Computed values

Compound & Space group & Theory & Result \\
\hline
Ca$_2$CdP$_2$ & Cmc2$_1$, #36 & r2SCAN meta-GGA & theoretical density 3.56 g cm⁻³; formation energy ΔE$_{cp}$ relative to the most competing phases -49 meV per atom; cohesive energy (E$_{coh}$) 3.49 eV per atom \\
ZnBeSe$_2$ & I-42d, #122 & r2SCAN meta-GGA & theoretical density 4.88 g cm⁻³; formation energy ΔE$_{cp}$ relative to the most competing phases 10 meV per atom; cohesive energy (E$_{coh}$) 3.47 eV per atom \\
Tc$_2$AlSi$_2$ & I4/mmm, #139 & r2SCAN meta-GGA & theoretical density 7.02 g cm⁻³; cohesive energy (E$_{coh}$) 5.71 eV per atom; total density of states (TDOS) at E$_F$ 0.686 per eV per atom \\
SrZnCl4 & I41/a & rev-vdW-DF2 & theoretical density 3.24 g cm⁻³; formation energy ΔE$_{cp}$ relative to the most competing phases -5 meV per atom \\